Calculated properties

| formula | space group | method | lattice parameter a [Å] | lattice parameter c [Å] |
|---|---|---|---|---|
| tetragonal Sr₂Ag₃In₄Sn | P4̄m2 | r2SCAN meta-GGA | 4.581 | 12.40 |